Simulation summary

(100)-oriented molybdenum with 10.1 × 10¹⁴ fluorine atoms/cm² added to its bare surface, recoil ejection of Mo from the surface, single MD trajectory, 9.609 eV outward normal recoil of Mo (9 Mo-Mo, 2 Mo-F surface bonds, depth 1.43 Å below the top atom), cell area 0.79 nm², 0 K by r2SCAN molecular dynamics -> site-projected magnetic moment of the Mo (atomic spheres) at 13.73 fs 1.37 Bohr magnetons, site-projected magnetic moment of the Mo (atomic spheres) at 26.35 fs 2.57 Bohr magnetons, site-projected magnetic moment of the Mo (atomic spheres) at 43.23 fs 3.68 Bohr magnetons, site-projected magnetic moment of the Mo (atomic spheres) at 61.49 fs 4.01 Bohr magnetons, site-projected magnetic moment of the Mo (atomic spheres) at 77.41 fs 4.14 Bohr magnetons, site-projected magnetic moment of the Mo (atomic spheres) at 97.03 fs 4.25 Bohr magnetons